Computed values

| compound | system | functional | remark | result |
|---|---|---|---|---|
| clean Ru(0001) | reaction [C4H10O3Si]* + Ru(tmm)(CO)3 → [C4H10O3Si]Ru(tmm)(CO)2* + CO (Ru(tmm)(CO)3 = tricarbonyl(trimethylenemethane)ruthenium) at a full inhibitor layer of butyltrihydroxysilane (bound by Si(nBu)(OH)3 → SiC4H11O3* + ½ H2; 5.1 per nm²), less one molecule per cell,, in-plane cell area 1.57 nm² | r2SCAN+rVV10 | not checked against measurements; the reference layer relaxed to a lower form | transition-state level, with the zero of energy at the separated reactants 1.51 eV; activation barrier relative to the adsorbed state 2.07 eV; energy of the adsorbed products relative to the separated reactants 1.32 eV; reaction energy from the separated reactants to the separated products 1.42 eV |
| bare TiN(100) | reaction Mo(cht)(CO)3 → Mo(cht)(CO)2* + CO* (Mo(cht)(CO)3 = tricarbonyl(cycloheptatriene)molybdenum) at a full inhibitor layer of aniline (bound by aniline → C6H6N* + ½ H2; 4.5 per nm²), 1.78 nm² cell | optB88-vdW//r2SCAN+rVV10 | not checked against measurements; from a constrained structure, not a true saddle; the inhibitors move aside, over an unknown barrier | transition-state level, with the zero of energy at the separated reactants 4.18 eV; activation barrier relative to the adsorbed state 4.82 eV; ΔE_TS, inhibited minus uninhibited surface, each at its best site 5.03 eV |
| bare W(110) | reaction HfCp(NMe2)3 → C11H22HfN3* + H* (by C-H scission; HfCp(NMe2)3 = (cyclopentadienyl)tris(dimethylamido)hafnium) at a full inhibitor layer of (dimethylamino)dimethyl(octyl)silane (bound by SiMe2(nOct)(NMe2) → SiC11H26N* + CH3*; 1.3 per nm²), less one molecule per cell,, 1.48 nm² cell | r2SCAN+rVV10 | not checked against measurements; the inhibitors move aside, over an unknown barrier | transition-state level, with the zero of energy at the separated reactants -1.31 eV; activation barrier relative to the adsorbed state 0.82 eV; ΔE_TS, inhibited minus uninhibited surface, each at its best site 1.90 eV; energy of the adsorbed products relative to the separated reactants -2.56 eV |
| clean Cu(100) | reaction Hf(NMe2)4 → C8H23HfN4* + H* (by C-H scission; Hf(NMe2)4 = tetrakis(dimethylamido)hafnium) at a full inhibitor layer of butanethiol (bound by BuSH → C4H9S* + ½ H2; 5.9 per nm²), less one molecule per cell,, in-plane cell area 1.01 nm² | rev-vdW-DF2//r2SCAN+rVV10 | not checked against measurements; a higher saddle may lie on the way; the reference layer relaxed to a lower form | transition-state level, with the zero of energy at the separated reactants 2.30 eV; activation barrier relative to the adsorbed state 2.92 eV |
| amorphous HfO2 with 6.7 OH/nm² | reaction O-H* + Mo(NMe2)4 → O-Mo(NMe2)3* + HNMe2 (Mo(NMe2)4 = tetrakis(dimethylamido)molybdenum), in-plane cell area 1.19 nm² | r2SCAN+rVV10 | this method missed its lab check on barriers; a spin crossing wasn't calculated; its electronic state is in doubt; one patch of a glass that a learned potential made; the path was followed in a higher electronic state | transition-state level, with the zero of energy at the separated reactants -1.36 eV |
| amorphous SiO2 with 4.1 OH/nm² | reaction O-[C10H23Si]* + MoCl5 → O-MoCl4* + [C10H23Si]Cl at a full inhibitor layer of (dimethylamino)dimethyl(octyl)silane (bound by SiMe2(nOct)(NMe2) + H* → SiC10H23* + C2H7N; 2.8 per nm²), less one molecule per cell,, in-plane cell area 1.45 nm² | rev-vdW-DF2//r2SCAN+rVV10 | not checked against measurements; one patch of a glass that a learned potential made; the reference layer relaxed to a lower form; the slab has a lower form | transition-state level, with the zero of energy at the separated reactants 2.29 eV; activation barrier relative to the adsorbed state 2.90 eV; energy of the adsorbed products relative to the separated reactants 0.94 eV; reaction energy from the separated reactants to the separated products 0.76 eV |
| amorphous Al2O3 with 7.2 OH/nm² | reaction [C6H5N]H* + InCp → [C6H5N]In* + CpH (InCp = (cyclopentadienyl)indium) at a full inhibitor layer of aniline (bound by aniline + OH* → C6H6N* + H2O; 4.5 per nm²), less one molecule per cell,, in-plane cell area 1.11 nm² | r2SCAN+rVV10 | not checked against measurements; one patch of a glass that a learned potential made; the slab has a lower form | transition-state level, with the zero of energy at the separated reactants 0.98 eV; activation barrier relative to the adsorbed state 1.43 eV; energy of the adsorbed products relative to the separated reactants 0.46 eV; reaction energy from the separated reactants to the separated products 0.99 eV |
| wurtzite-structure (B4) CoO(0001) with 5.7 bridging OH per nm², standing in for the native oxide of cobalt | reaction Ru(acac)2(CO)2 → RuC12H14O6* (in which the surface's O-H bond parts; Ru(acac)2(CO)2 = bis(acetylacetonato)dicarbonylruthenium), in-plane cell area 1.40 nm² | rev-vdW-DF2//r2SCAN+rVV10 | r2SCAN+rVV10 missed its lab check on barriers; this method nearly closes the oxide's gap | transition-state level, with the zero of energy at the separated reactants 0.09 eV |
| amorphous MoO3 with an OH density of 4.1 nm⁻², as a model of native Mo oxide | reaction [C4H9O3P]H* + MoCl5 → [C4H9O3P]MoCl4* + HCl at a full inhibitor layer of butylphosphonic acid (bound by BuPO3H2 + OH* → PC4H10O3* + H2O; 3.4 per nm²), in-plane cell area 1.46 nm² | optB88-vdW//r2SCAN+rVV10 | not checked against measurements; from a constrained structure, not a true saddle; one patch of a glass that a learned potential made; the products lie above the transition state | transition-state level, with the zero of energy at the separated reactants -0.64 eV |
| clean Co(0001) | reaction Ru(EtCp)2 → C14H17Ru* + H* (by C-H scission; Ru(EtCp)2 = bis(ethylcyclopentadienyl)ruthenium) at a full inhibitor layer of butylphosphonic acid (bound by BuPO3H2 → PC4H10O3* + ½ H2; 5.4 per nm²), in-plane cell area 1.47 nm² | r2SCAN+rVV10 | not checked against measurements; a structure isn't fully relaxed; a surface atom is drawn up, over an unknown barrier; from a constrained structure, not a true saddle; the inhibitors move aside, over an unknown barrier | transition-state level, with the zero of energy at the separated reactants 4.51 eV; activation barrier relative to the adsorbed state 4.99 eV; ΔE_TS, inhibited minus uninhibited surface, each at its best site 5.12 eV |